Calculated properties

vdW-DF3-opt1 predicts that TaNbC [Pmc2_1, orthorhombic] has a calculated energy band gap of 0.00 eV. HSE06 predicts that a (100)-oriented film of ZrPd2Al5 (slab thickness of about 10 Å, indexed in the ordered cell, Al atoms nearest the surface replaced with Ga) has a calculated energy band gap of 0.00 eV. HISS predicts that the (11-20) facet of MgYAlGe2 [P3m1, trigonal] (thickness t = 6.4 Å) has a calculated energy band gap of 0.26 eV. HSE12s gives a (010)-oriented film of SrNiF4 (approximately 7 Å thick, indexed in the unit cell of the ordered structure) (remark: not the ground state) a calculated energy band gap of 7.30 eV. PBEsol+D3(BJ) predicts that the (001) surface of rock-salt NaCl [Fm-3m] (14.0 Å film) has a calculated energy band gap of 5.18 eV. In the lab, bulk NaCl (NaCl structure, Fm-3m) shows a band gap of 8.6 eV. HSE06 gives the (101) surface of MoCo3Al2 [P4/mmm] (10.5 Å film) a calculated energy band gap of 0.00 eV. TPSSh predicts that Ga2Al2B2AsP5 [C2, monoclinic] has a calculated energy band gap of 1.29 eV. HSEsol gives the (100) facet of Nb2WTiO8 [Cmmm, orthorhombic] (thickness t = 10.2 Å) a calculated energy band gap of 0.00 eV. HSE06 gives the (110) facet of Hf3ZrCo2 [Pmc2_1, orthorhombic] (thickness t = 11.4 Å) a calculated energy band gap of 0.00 eV. LDA gives a 2D slab of ScSbSe2Te [Cm, monoclinic] (2-layer stack) (remark: doubtful: the gap is so narrow that the bands may be crossed or inverted) a calculated energy band gap of 0.13 eV. HSE06 predicts that the (001) facet of Rh2Sn [Pnma, orthorhombic] (thickness t = 16.0 Å) has a calculated energy band gap of 0.00 eV. HSE06 gives Pb4SnS4Te [I4mm] a calculated energy band gap of 1.11 eV. r2SCAN gives the (11-20) facet of Sc4PdZnGa2 [R-3m, rhombohedral] (thickness t = 11.7 Å) a calculated energy band gap of 0.00 eV. SCAN predicts that Mg4RuRhIrAu [P2/m, monoclinic] has a calculated energy band gap of 0.00 eV. HSE06 gives Ta8Ag3Au [P1, triclinic] a calculated energy band gap of 0.00 eV. PBEsol predicts that MgCd3S3Se [Pmmm, orthorhombic] has a calculated energy band gap of 0.00 eV.